First-principles data

At the HSE06 level, N on O's site in α-quartz SiO2 in P3221 (charge 0, spin 1/2, about C1 symmetry, nucleus: O with 2 Si at 1.61 Å, 2.79 Å from the atom with the most spin) shows an isotropic part of the ¹⁷O hyperfine tensor of 1.03 MHz, a ¹⁷O dipolar hyperfine coupling T (A∥ = a_iso + 2T) of -0.63 MHz, a ¹⁷O C_Q of -5.34 MHz, an EFG asymmetry parameter η of 0.23, a net spin within the atom's Voronoi cell of 0.002 electrons and a N_p↑ − N_p↓ in the atom's PAW sphere of 0.002 electrons. According to DD-PBE0 on HSE06 geometries, substitutional manganese on the hafnium site (Mn(Hf)) in monoclinic hafnium oxide (charge -2, spin 5/2, about C1 symmetry, nucleus: O with 3 Hf at 2.09 to 2.15 Å and 1 Mn at 2.44 Å, 2.44 Å from the atom with the most spin) has an isotropic part of the ¹⁷O hyperfine tensor of -4.86 MHz, a ¹⁷O dipolar hyperfine coupling T (A∥ = a_iso + 2T) of -1.10 MHz, a ¹⁷O C_Q of 1.61 MHz and a net spin within the atom's Voronoi cell of 0.031 electrons. At the r2SCAN on HSE06 geometries level, substitutional tin on the zinc site (Sn(Zn)) in zincite (zinc oxide) (charge +1, spin 1/2, about C3v symmetry, nucleus: O with 4 Zn at 1.97 to 2.02 Å, 3.17 Å from the atom with the most spin) (remark: probably depends on the cell's size; in a test radical the isotropic part was over 25% off the all-electron value) shows an isotropic part of the ¹⁷O hyperfine tensor of -27.3 MHz and a ¹⁷O dipolar hyperfine coupling T (A∥ = a_iso + 2T) of -1.39 MHz. At the HSE06 level, substitutional copper on the aluminum site (Cu(Al)) in α-alumina in R-3c, No. 167 (charge 0, spin 1, about C3 symmetry, nucleus: O with 4 Al at 1.85 to 1.98 Å, 4.18 Å from the atom with the most spin, mean of 3 alike) shows an isotropic part of the ¹⁷O hyperfine tensor of -1.62 MHz, a ¹⁷O dipolar hyperfine coupling T (A∥ = a_iso + 2T) of -0.81 MHz, a ¹⁷O C_Q of 2.36 MHz, an EFG asymmetry parameter η of 0.54, a net spin within the atom's Voronoi cell of 0.008 electrons and a N_p↑ − N_p↓ in the atom's PAW sphere of 0.007 electrons.